1. *MoO2Cl → *MoOCl + *O over Mo(110): optB88-vdW//rev-vdW-DF2 (remark: the same calculation in rev-vdW-DF2 missed its lab check) intrinsic activation energy of the surface step, from the adsorbed reactant 0.36 eV
2. wurtzite-structure ZnO with 16.7% of its cation sites occupied by Be, zero stress, single Zn40Be8O48 SQS, monodomain state: r2SCAN (remark: not checked against measurements) piezoelectric coefficient e33 1.14 C/m2, piezoelectric coefficient e31 -0.59 C/m2, piezoelectric coefficient e15 -0.45 C/m2, e31,f -1.11 C/m2
3. reaction PtOF⁺(g) → PtO(g) + F⁺(g): ωB97M-V//ωB97X-D3(BJ) (remark: not checked against measurements; unsure, as CCSD(T) disagrees) 0 K dissociation energy 10.46 eV
4. HfO2 in the polar orthorhombic (Pca2₁) phase with anion-site N (6.25%) and compensating vacancies on 3.12% of the O sites, stress: 0, cell: Hf32O58N4, polarization reversal path: lowest found without constraints, formula units switched: 32: HSE06 on r²SCAN+rVV10 geometries calculated E_gap (at the transition state) 5.0 eV